Simulation summary

[rev-vdW-DF2] H-transfer step from adsorbed CH3C(CH)(CH3)NH2 to the Ru(0001) surface, CH3C(CH)(CH3)NH2* → CH3C(C)(CH3)NH2* + H* (remark: this method missed its lab check): energy barrier for the surface reaction from the adsorbed initial state = 0.24 eV
[r2SCAN+rVV10//rev-vdW-DF2] Br-transfer step from adsorbed MoBr4 to the Mo(321) surface, MoBr4* → MoBr3* + Br* (remark: the same calculation in rev-vdW-DF2 missed its lab check; it probably has a faster way to split; further bonds break past the saddle): energy barrier for the surface reaction from the adsorbed initial state = 0.04 eV, saddle-point energy with respect to the gaseous reactant = -6.87 eV